Computed values

Q: What does r²SCAN+U give for MgZnMo₄O₈ in F4̄3m?
A: The mass per unit volume is 5.92 g/cm^3 and the formation energy with respect to competing phases is -1 meV/atom.